First-principles data

ferroelectric lithium niobate in R3c, no. 161, substitutional erbium on the niobium site (ErNb)
functional: HSE06 hybrid DFT
remark: this charge state isn't settled
distance from the Er atom to its nearest neighbour, O (charge 0): 2.14 Å
displacement of the Er atom from the lattice site (charge 0): 0.11 Å
distance from the Er atom to its nearest neighbour, O (charge -2): 2.14 Å
displacement of the Er atom from the lattice site (charge -2): 0.04 Å

MgZnO2 in Pmc21, no. 26, substitutional erbium on the magnesium site (ErMg), ordered alloy
functional: HSE06 hybrid DFT
distance from the Er atom to its nearest neighbour, O (charge +1): 2.11 Å
displacement of the Er atom from the lattice site (charge +1): 0.08 Å